First-principles data

HSE06 on r2SCAN geometries predicts that a Zn atom (bonded to 4 O; to 5 O without the defect; 3.27 Å from the defect) at interstitial H (charge -1; as H on metal; nearest metals Zn at 1.6 Å, In at 2.2 Å, Zn at 2.4 Å, In at 3.1 Å and Zn at 3.1 Å) in amorphous indium-zinc oxide (1:2 In:Zn) (remark: such values missed their lab check; a learned potential made the glass; usually not the lowest form at this charge) has a ⁶⁷Zn NQCC (C_Q) of 34.5 MHz.
r²SCAN gives a Zn atom (bonded to 4 O and 1 H; to 4 O without the defect; 1.74 Å from the defect) at an O vacancy holding two H (charge +2; as one H on metal and a hydroxyl; the missing O was bonded to 1 In, 1 Ga and 2 Zn; nearest metals Zn at 2.0 Å, Zn at 2.0 Å, In at 2.2 Å, Ga at 2.4 Å and Zn at 3.4 Å) in amorphous In-Ga-Zn oxide (In:Ga:Zn = 1:1:2) (remark: such values missed their lab check; a learned potential made the glass) a ⁶⁷Zn NQCC (C_Q) of 10.2 MHz and an EFG tensor asymmetry of 0.70.
HSE06 on r2SCAN geometries predicts that a Zn atom (bonded to 4 O; 2.99 Å from the defect) at an O vacancy holding one H (charge -1; as H on metal; the missing O was bonded to 2 In, 1 Ga and 1 Zn; nearest metals In at 1.8 Å, In at 2.2 Å, Ga at 2.4 Å, Zn at 2.8 Å and Zn at 3.4 Å) in amorphous phase of In-Ga-Zn-O with 2:1:3 cation stoichiometry (remark: such values missed their lab check; a learned potential made the glass; it may ionize in a larger cell; metals trap two of the electrons, and in HSE06 such forms are almost never as stable as charge +1; includes a lasting rearrangement of the glass) has a ⁶⁷Zn NQCC (C_Q) of 24.3 MHz.
r²SCAN gives a Zn atom (bonded to 3 O; to 4 O without the defect; 2.52 Å from the defect) at an O vacancy holding one H (charge +1; as H on metal; the missing O was bonded to 1 Ga and 3 Zn; nearest metals Ga at 1.9 Å, Zn at 2.0 Å, Zn at 2.5 Å, Zn at 2.6 Å and Zn at 3.5 Å) in amorphous Ga-Zn oxide (Ga:Zn = 1:2) (remark: such values missed their lab check; a learned potential made the glass) a ⁶⁷Zn NQCC (C_Q) of 42.0 MHz and an EFG tensor asymmetry of 0.60.
LAK on r2SCAN geometries predicts that a Zn atom (bonded to 4 O at 1.96 to 2.04 Å) (the higher in coupling of 2 such) in amorphous indium-zinc oxide (1:3 In:Zn) (defect-free, melt-quenched sample 6) (remark: such values missed their lab check; a learned potential made the glass) has a ⁶⁷Zn NQCC (C_Q) of 11.7 MHz.
r²SCAN predicts that a Zn atom (bonded to 4 O; 2.34 Å from the defect) at an O vacancy holding one H (charge -1; as H on metal; the missing O was bonded to 1 In, 1 Ga and 2 Zn; nearest metals Zn at 1.9 Å, Zn at 2.0 Å, Ga at 2.0 Å, In at 2.2 Å and Zn at 2.8 Å) in amorphous phase of In-Ga-Zn-O with 1:3:6 cation stoichiometry (remark: such values missed their lab check; a learned potential made the glass; it may ionize in a larger cell; metals trap two of the electrons, and in HSE06 such forms are almost never as stable as charge +1) has a ⁶⁷Zn NQCC (C_Q) of 31.1 MHz and an EFG tensor asymmetry of 0.25.
LAK on r2SCAN geometries predicts that a Zn atom (bonded to 3 O and 1 H; to 4 O without the defect; 1.89 Å from the defect) at an O vacancy holding one H (charge +1; as H on metal; the missing O was bonded to 4 Zn; nearest metals Zn at 1.9 Å, Zn at 1.9 Å, Zn at 1.9 Å, Zn at 2.2 Å and Ga at 3.4 Å) in amorphous phase of In-Ga-Zn-O with 5:1:6 cation stoichiometry (remark: such values missed their lab check; a learned potential made the glass) has a ⁶⁷Zn NQCC (C_Q) of 25.1 MHz.
r²SCAN predicts that a Zn atom (bonded to 4 O; 3.80 Å from the defect) at an O vacancy (charge +2; the missing O was bonded to 3 Ga; nearest metals Ga at 1.8 Å, Ga at 1.8 Å, Ga at 2.3 Å, Zn at 3.3 Å and Zn at 3.4 Å) in amorphous gallium-zinc oxide (1:1 Ga:Zn) (remark: such values missed their lab check; a learned potential made the glass; includes a lasting rearrangement of the glass) has a ⁶⁷Zn NQCC (C_Q) of 12.4 MHz and an EFG tensor asymmetry of 0.71.
r²SCAN gives a Zn atom (bonded to 4 O; 3.04 Å from the defect) at interstitial H (charge +1; as a hydroxyl; nearest metals Ga at 2.4 Å, Zn at 2.5 Å, In at 2.9 Å, Zn at 3.0 Å and Ga at 3.3 Å) in melt-quenched amorphous InGaZnO4 (quench rate 3 K/ps) (remark: such values missed their lab check; a learned potential made the glass) a ⁶⁷Zn NQCC (C_Q) of -16.2 MHz and an EFG tensor asymmetry of 0.46.
HSE06 on r2SCAN geometries predicts that a Zn atom (neighbours O at 1.95, 1.97 and 1.98 Å; H at 1.66 Å; nearest metal Zn at 2.92 Å; 1.66 Å from the defect) at an O vacancy with one H 2.6 Å away (charge +1; as H on metal; the missing O was bonded to 1 In and 3 Zn; the metals nearest to the vacant site are Zn at 2.4 Å, Zn at 2.6 Å, Zn at 2.7 Å, In at 2.9 Å and Zn at 3.1 Å) in amorphous In-Zn oxide (In:Zn = 1:5) (remark: such values missed their lab check; a learned potential made the glass; includes a lasting rearrangement of the glass) has a ⁶⁷Zn NQCC (C_Q) of 13.5 MHz and an EFG tensor asymmetry of 0.83.
r²SCAN predicts that a Zn atom (bonded to 4 O; 3.42 Å from the defect) at an O vacancy (charge 0; the missing O was bonded to 3 Ga; nearest metals Ga at 1.6 Å, Ga at 1.7 Å, Zn at 3.4 Å, Zn at 3.4 Å and Ga at 3.5 Å) in amorphous gallium-zinc oxide (2:1 Ga:Zn) (remark: such values missed their lab check; a learned potential made the glass; includes a lasting rearrangement of the glass; the sign means little, as η is near 1) has a ⁶⁷Zn NQCC (C_Q) of -12.3 MHz and an EFG tensor asymmetry of 0.97.
r2SCAN with semicore states gives a Zn atom (bonded to 4 O at 1.92 to 2.07 Å) in amorphous indium-zinc oxide (1:1 In:Zn) (defect-free, melt-quenched sample 5) (remark: such values missed their lab check; a learned potential made the glass; the sign means little, as η is near 1) a ⁶⁷Zn NQCC (C_Q) of -18.1 MHz.
LAK on r2SCAN geometries gives a Zn atom (bonded to 5 O; 3.85 Å from the defect) at interstitial H (charge +1; as a hydroxyl; nearest metals Zn at 2.4 Å, In at 2.6 Å, In at 2.8 Å, In at 2.8 Å and In at 3.4 Å) in amorphous indium-zinc oxide (2:1 In:Zn) (remark: such values missed their lab check; a learned potential made the glass; includes a lasting rearrangement of the glass) a ⁶⁷Zn NQCC (C_Q) of -15.8 MHz.
HSE06 on r2SCAN geometries gives a Zn atom (bonded to 4 O; 3.79 Å from the defect) at an O vacancy (charge +2; the missing O was bonded to 4 Zn; nearest metals Zn at 2.1 Å, Zn at 2.4 Å, Zn at 2.5 Å, Zn at 2.5 Å and Zn at 3.0 Å) in amorphous gallium-zinc oxide (1:5 Ga:Zn) (remark: such values missed their lab check; a learned potential made the glass) a ⁶⁷Zn NQCC (C_Q) of -31.8 MHz.
LAK on r2SCAN geometries predicts that a Zn atom (bonded to 3 O; 3.00 Å from the defect) at interstitial H (charge +1; as a hydroxyl; nearest metals Ga at 2.4 Å, Ga at 2.4 Å, Ga at 2.4 Å, Ga at 2.5 Å and Ga at 2.9 Å) in amorphous Ga-Zn oxide (Ga:Zn = 5:1) (remark: such values missed their lab check; a learned potential made the glass) has a ⁶⁷Zn NQCC (C_Q) of 45.9 MHz.
r²SCAN predicts that a Zn atom (with a share of the trapped electrons; neighbours O at 1.94, 2.10 and 2.41 Å; nearest metal Ga at 2.43 Å; 2.78 Å from the defect) at interstitial H (charge -1; as a hydroxyl; nearest metals In at 2.6 Å, Zn at 2.8 Å, In at 2.8 Å, In at 2.9 Å and In at 3.0 Å) in amorphous phase of In-Ga-Zn-O with 3:1:1 cation stoichiometry (remark: such values missed their lab check; a learned potential made the glass; it may ionize in a larger cell; metals trap two of the electrons, and in HSE06 such forms are almost never as stable as charge +1; includes a lasting rearrangement of the glass) has a ⁶⁷Zn NQCC (C_Q) of -29.7 MHz and an EFG tensor asymmetry of 0.76.
r2SCAN with semicore states predicts that a Zn atom (bonded to 4 O at 1.97 to 2.09 Å) in amorphous In-Zn oxide (In:Zn = 5:1) (defect-free, quenched sample 3) (remark: such values missed their lab check; a learned potential made the glass) has a ⁶⁷Zn NQCC (C_Q) of -23.7 MHz.
HSE06 on r2SCAN geometries gives a Zn atom (bonded to 5 O; 3.51 Å from the defect) at interstitial H (charge +1; as a hydroxyl; nearest metals Ga at 2.4 Å, Ga at 2.5 Å, In at 2.6 Å, Ga at 2.7 Å and In at 3.0 Å) in amorphous phase of In-Ga-Zn-O with 1:2:1 cation stoichiometry (remark: such values missed their lab check; a learned potential made the glass) a ⁶⁷Zn NQCC (C_Q) of 11.9 MHz.
r2SCAN with semicore states predicts that a Zn atom (bonded to 5 O at 1.94 to 2.23 Å) in amorphous phase of In-Ga-Zn-O with 1:4:1 cation stoichiometry (defect-free, melt-quenched sample 6) (remark: such values missed their lab check; a learned potential made the glass) has a ⁶⁷Zn NQCC (C_Q) of 13.4 MHz.
LAK on r2SCAN geometries predicts that a Zn atom (bonded to 5 O at 1.90 to 2.23 Å) in amorphous phase of In-Ga-Zn-O with 10:1:1 cation stoichiometry (defect-free, melt-quenched sample 5) (remark: such values missed their lab check; a learned potential made the glass) has a ⁶⁷Zn NQCC (C_Q) of -19.0 MHz.
r²SCAN predicts that a Zn atom (bonded to 4 O and 1 H; to 5 O without the defect; 1.68 Å from the defect) at interstitial H (charge -1; as H on metal; nearest metals Zn at 1.7 Å, Zn at 1.7 Å, In at 3.2 Å, In at 3.2 Å and Zn at 3.5 Å) in amorphous phase of In-Ga-Zn-O with 2:1:2 cation stoichiometry (remark: such values missed their lab check; a learned potential made the glass; usually not the lowest form at this charge) has a ⁶⁷Zn NQCC (C_Q) of -17.6 MHz and an EFG tensor asymmetry of 0.19.
LAK on r2SCAN geometries predicts that a Zn atom (bonded to 4 O; 3.45 Å from the defect) at an O vacancy (charge 0; the missing O was bonded to 2 In and 1 Ga; nearest metals In at 1.3 Å, In at 1.8 Å, Ga at 2.9 Å, Zn at 3.3 Å and Zn at 3.5 Å) in amorphous phase of In-Ga-Zn-O with 1:3:2 cation stoichiometry (remark: such values missed their lab check; a learned potential made the glass) has a ⁶⁷Zn NQCC (C_Q) of 23.6 MHz.